AlInN2 (P4/mmm, no. 123) was studied in SCAN, where its CBM effective mass equals 0.18 mₑ.
Bi2InGaO6 (P-6m2, no. 187) (under 3 GPa) was studied in WC, where its CBM effective mass equals 0.38 mₑ.
Within r2SCAN meta-GGA, Ba3ZrTi2O9 (P4mm) (at 20 GPa) is found to have a CBM effective mass of 0.65 mₑ.
GeSi4C5 (R3m, no. 160) was studied in DFT (PBE), where its CBM effective mass equals 0.30 mₑ.
Within r2SCAN+D3(BJ), H2TeO4 (P212121) (on the lattice of H2SeO4) is found to have a CBM effective mass of 0.57 mₑ.
Within DFT (PBE), Mg3GeO4 (Cmmm, no. 65) is found to have a CBM effective mass of 0.57 mₑ.
LiCr2InF8 (I422, no. 97) was studied in DFT (PBE), where its CBM effective mass equals 0.73 mₑ.
Sc2S2Se (P-3m1) was studied in RPBE, where its CBM effective mass equals 1.28 mₑ.
Within DFT (PBE), K3AgCr2O8 (P-3m1, no. 164) (under +1.12% shear between [0001] and [1-100]) (remark: doubtful: the cell may not be fully relaxed) is found to have a CBM effective mass of 2.96 mₑ.
Within r2SCAN meta-GGA, Cd3ZnSe2Te2 (Cm) is found to have a CBM effective mass of 0.09 mₑ.
Within revPBE, LaBiAl2O6 (I-42m, no. 121) is found to have a CBM effective mass of 0.32 mₑ.
Na4GeCS6 (Cm, no. 8) was studied in DFT (PBE), where its CBM effective mass equals 1.40 mₑ.
ZrGeSi2O8 (C2/m, no. 12) (+0.8% biaxial strain parallel to (001)) was studied in GLLB-SC, where its CBM effective mass equals 0.47 mₑ.
W3MoSe8 (Pmm2, no. 25) was studied in GLLB-SC (remark: doubtful), where its CBM effective mass equals 0.72 mₑ.
WMoSe4 (P-6m2, no. 187) (+0.5% biaxial strain parallel to (0001)) was studied in GFN1-xTB (tight binding), where its CBM effective mass equals 1.02 mₑ.
W3MoSe7Te (Cm, no. 8) (under +2.25% shear between [001] and [010]) was studied in DFT (PBE) (remark: doubtful: the k-points may have missed a band edge, or a crossing of bands), where its CBM effective mass equals 0.61 mₑ.